We ran vdW-DF-C09 on CsK3S2 [No. 122] (remark: doubtful: it includes the strain energy of another functional's geometry) and found that its E_f is -1.31 eV/atom.
We ran PET-MAD-S 1.6 (machine-learned potential) on SrCaW2O8 [I-4] (remark: without LO-TO splitting) and found that its ω_max(Γ) is 935 cm-1.
We ran PBEsol on Zn4Pb3Se3Te4 [No. 160] and found that its volume per atom is 30.9 A^3/atom.
When Re2MoTe6 [No. 12] (lattice parameters set to Ta2MoTe6 values) is calculated with r2SCAN+rVV10, the mean nearest-neighbour (NN) spacing is 2.662 Å and the average distance from the Re site to its 8 nearest neighbors is 2.859 Å.